Simulation summary

With Stillinger-Weber (force field), we obtain for Hg3Zn2Se2Te3 (Imm2) a Hill-averaged shear modulus G_H of 16.18 GPa, a modulus of elasticity (Hill average) of 43.70 GPa, a Poisson's ratio (Voigt–Reuss–Hill average) of 0.351, an isotropic aggregate V_P of 3.103 km s⁻¹, a speed of sound (shear waves, polycrystal) of 1.488 km s⁻¹ and a θ_D from elastic constants of 162.3 K. Calculations on Hf2MoAu (Fm-3m) with MACE-MPA-0 (machine-learned potential) yield a Hill-averaged shear modulus G_H of 72.17 GPa, a modulus of elasticity (Hill average) of 190.3 GPa, a second-order elastic constant C11 of 232.4 GPa, a second-order elastic constant C12 of 146.0 GPa, a second-order elastic constant C44 of 101.8 GPa and a Poisson's ratio (Voigt–Reuss–Hill average) of 0.319. Calculations on Ca2Zn3Si (R-3m) with HSE06 (remark: without LO-TO splitting) yield a highest optical phonon frequency at Γ of 222 cm^-1. Calculations on beta-cristobalite silica (I-42d) (ε = +2% along [110], all other strain components zero) with PET-MAD-S 1.6+D3(BJ) (machine-learned potential) yield a strain energy of 1.483 meV atom⁻¹ and a tension-positive uniaxial stress of 1.286 GPa. Calculations on Sr2Fe2OS2Cl2 (I4/mmm) with r²SCAN (remark: without LO-TO splitting) yield a highest optical phonon frequency at Γ of 354 cm^-1. Calculations on lead(IV) sulfide (PbS2) (I4/mcm) (ε = +3.6% along [100], all other strain components zero) with r²SCAN yield a theoretical lowest direct bandgap of 0.993 eV. With HSE06, we obtain for Co2RhNi3Sc6 (Immm) an electronic DOS in a window of about ±0.4 eV centered on the Fermi energy of 0.496 states/eV per atom. With PBEsol, we obtain for cesium hexachloroantimonate (CsSbCl6) (R-3) ((0001) plane strained biaxially by +2.4%) a theoretical band gap of 2.0 eV.